DFT results

* hydrogen-terminated silicon (110) surface (one H per topmost atom) after replacing 2.4 hydrogen atoms per square nanometer with fluorine, recoil ejection of SiF from the surface, one run with SiF recoiling as a unit at an initial 10.07 eV along the outward normal, bound to the surface by 3 Si–Si bonds, its Si starting 1.31 Å below the uppermost atom, 1.25 nm² supercell at 0 K: r2SCAN molecular dynamics height gain of the SiF after 8.34 fs 0.53 Å, height gain of the SiF after 17.09 fs 1.03 Å, height gain of the SiF after 27.59 fs 1.56 Å, height gain of the SiF after 39.59 fs 2.05 Å, height gain of the SiF after 53.09 fs 2.51 Å, height gain of the SiF after 71.09 fs 3.02 Å